First-principles data

WC run on SiSn in P63mc, +3% biaxial strain in the (0001) plane, other dimensions held (remark: without LO-TO splitting) finished: ω_max(Γ) = 324 cm^-1
PET-OMat-S (machine-learned potential) run on USbTe in I4/mmm (remark: without LO-TO splitting) finished: ω_max(Γ) = 148 cm^-1
DFT (r2SCAN) run on PtIr₂Si₂ in P3̄m1 (remark: without LO-TO splitting) finished: ω_max(Γ) = 377 cm^-1
SevenNet-0 (machine-learned potential) run on BaAuLiGe₂ in I4̄m2 (remark: without LO-TO splitting) finished: ω_max(Γ) = 291 cm^-1
SevenNet-l3i5 (machine-learned potential) run on Mg3Ga2O6 in R3m (remark: without LO-TO splitting) finished: ω_max(Γ) = 640 cm^-1
PET-OMat-S (machine-learned potential) run on Pd4Co3Sn2 in C2/m (remark: without LO-TO splitting) finished: ω_max(Γ) = 208 cm^-1
MACE-MPA-0 (machine-learned potential) run on Co₄AgNi in P6̄m2 (remark: without LO-TO splitting) finished: ω_max(Γ) = 251 cm^-1
MACE-MPA-0+D3(BJ) (machine-learned potential) run on ordered BeCl₁.₅I₀.₅ in Cm (remark: without LO-TO splitting) finished: ω_max(Γ) = 668 cm^-1
PET-OMat-S (machine-learned potential) run on PtPd₃Ni₄ in I4/mmm (remark: without LO-TO splitting) finished: ω_max(Γ) = 238 cm^-1
MACE-MPA-0 (machine-learned potential) run on AuMnS₂ in C2/c (remark: without LO-TO splitting) finished: ω_max(Γ) = 342 cm^-1
DFT-PBEsol run on BaAgPTe₄ in I4̄ (remark: doubtful: it relaxed to a cell whose proportions differ from the given one's by over 8%; without LO-TO splitting) finished: ω_max(Γ) = 336 cm^-1
MACE-MPA-0 (machine-learned potential) run on SbGaO₂Se in P4mm (remark: without LO-TO splitting) finished: ω_max(Γ) = 434 cm^-1
PET-MAD-S 1.6 (machine-learned potential) run on BaAlTe₂F in P4/mmm (remark: without LO-TO splitting) finished: ω_max(Γ) = 223 cm^-1
PET-OMat-S (machine-learned potential) run on MgAg₂TiSe₄ in I4̄ (remark: without LO-TO splitting) finished: ω_max(Γ) = 309 cm^-1
DFT-PBEsol run on In3PBi2 in P4/mmm (remark: without LO-TO splitting) finished: ω_max(Γ) = 123 cm^-1
hybrid DFT (HSE06) run on Ag₈Zr in I4/mmm (remark: without LO-TO splitting) finished: ω_max(Γ) = 165 cm^-1
r2SCAN+D3(BJ) run on C₃H₃N₃S₃ in P1̄, external pressure of 1 GPa (remark: without LO-TO splitting) finished: ω_max(Γ) = 3337 cm^-1
hybrid DFT (HSE06) run on WRuCoAl in Pmmm (remark: without LO-TO splitting) finished: ω_max(Γ) = 348 cm^-1
DFT-PBEsol run on magnesium cyanamide (MgCN₂) in I4̄2d (remark: without LO-TO splitting) finished: ω_max(Γ) = 2128 cm^-1
PET-OMat-S (machine-learned potential) run on Nb3W4Mo in P4/mmm (remark: without LO-TO splitting) finished: ω_max(Γ) = 263 cm^-1
hybrid DFT (HSE06) run on MoRu5Si4 in P4/mmm (remark: without LO-TO splitting) finished: ω_max(Γ) = 480 cm^-1
hybrid DFT (HSE06) run on Ti5Zn2Al in I4/mmm (remark: without LO-TO splitting) finished: ω_max(Γ) = 326 cm^-1
DFT (r2SCAN) run on LaNb₂Al₄ in I4/mmm (remark: without LO-TO splitting) finished: ω_max(Γ) = 339 cm^-1
DFT-PBEsol run on VMo₂Mn₆Si₃ in C2/m (remark: without LO-TO splitting) finished: ω_max(Γ) = 377 cm^-1
DFT-PBEsol run on Sc₂SbS in Pmmn (remark: without LO-TO splitting) finished: ω_max(Γ) = 292 cm^-1
PET-MAD-S 1.6 (machine-learned potential) run on ordered Hg₀.₆Zn₀.₄Se in R3m (remark: without LO-TO splitting) finished: ω_max(Γ) = 222 cm^-1
PET-OMat-S (machine-learned potential) run on V11Ni in Immm (remark: without LO-TO splitting) finished: ω_max(Γ) = 281 cm^-1
DFT-PBEsol run on Ag₃Al₅ in Pmmm (remark: without LO-TO splitting) finished: ω_max(Γ) = 280 cm^-1
SevenNet-0 (machine-learned potential) run on Ag4La3SbO4S4 in I4mm (remark: without LO-TO splitting) finished: ω_max(Γ) = 476 cm^-1
PET-MAD-S 1.6 (machine-learned potential) run on NaCaLuF₆ in P3 (remark: without LO-TO splitting) finished: ω_max(Γ) = 434 cm^-1
DFT-PBEsol run on CdGa₂GeAs₄ in I4̄2m (remark: without LO-TO splitting) finished: ω_max(Γ) = 268 cm^-1
PET-OMAD-S (machine-learned potential) run on MgHg2S2Se in I4mm (remark: without LO-TO splitting) finished: ω_max(Γ) = 239 cm^-1